Computed values

Calculations on the reaction F* + MoCl5 → Cl* + MoFCl4 on a-SiO<sub>2</sub> with 4.1 F/nm² (1.45 nm² cell) with r2SCAN+rVV10 (remark: one patch of a glass that a learned potential made; the slab has a lower form) yield a length of the new Cl-Si bond in the product of 2.02 Å.